zinc blende silicon carbide, vanadium incorporated on the C sublattice, charge +3, V relaxed off the site, like an interstitial beside a vacancy; PBEsol; distance from V to C (the 3 nearest C among the neighbors of V and of its starting site): 1.99 Å; stretching force constant between V and C (the 3 nearest C among the neighbors of V and of its starting site): 10.0 eV/Å²; distance from V to Si (the 3 nearest Si among the neighbors of V and of its starting site): 2.27 Å; stretching force constant between V and Si (the 3 nearest Si among the neighbors of V and of its starting site): 12.8 eV/Å²; distance from V to Si (the 4th to 6th nearest Si among the neighbors of V and of its starting site): 2.49 Å; stretching force constant between V and Si (the 4th to 6th nearest Si among the neighbors of V and of its starting site): 7.2 eV/Å²